The (F_O–W_Hf) defect complex in HfZrO4 [Pc] (polar orthorhombic phase, Hf and Zr in alternate (001) planes, charge -1, spin 1, on the O site with 2 Hf and 1 Zr at a mean 2.11 Å, about C1 symmetry, nucleus: F with 1 Zr at 2.29 Å, 1 Hf at 2.30 Å, 1 W at 2.32 Å and 2 O at 2.52 to 2.58 Å, part of the defect, 2.32 Å from the atom with the most spin) was studied in PBEsol on HSE06 geometries (remark: in a test radical the isotropic part was over 25% off the all-electron value), where its ¹⁹F isotropic hyperfine interaction A_iso equals 46.8 MHz and its ¹⁹F dipolar hyperfine coupling T (A∥ = A_iso + 2T) equals 8.15 MHz.

Within PBEsol on HSE06 geometries, the (Al_Hf–F_O) defect complex in o-HfO2 [Pca21] (charge -1, spin 1/2, on the O site with 3 Hf at a mean 2.10 Å, about C1 symmetry, nucleus: F with 1 Al at 1.94 Å and 2 Hf at 2.40 to 2.47 Å, part of the defect, 2.47 Å from the atom with the most spin) (remark: this charge is never the stable one; the electron may be partly the host's own; in a test radical the isotropic part was over 25% off the all-electron value) is found to have a ¹⁹F isotropic hyperfine interaction A_iso of 235 MHz and a ¹⁹F dipolar hyperfine coupling T (A∥ = A_iso + 2T) of 23.2 MHz.

Within HSE06, F on N's site next to Li on Ga's site in wurtzite GaN [P63mc] (charge +1, spin 1/2, about Cs symmetry, nucleus: F with 1 Li at 2.07 Å and 3 Ga at 2.13 to 2.26 Å, part of the defect, 3.42 Å from the atom with the most spin) (remark: in a test radical the isotropic part was over 25% off the all-electron value) is found to have a ¹⁹F isotropic hyperfine interaction A_iso of -2.92 MHz and a ¹⁹F dipolar hyperfine coupling T (A∥ = A_iso + 2T) of 3.63 MHz.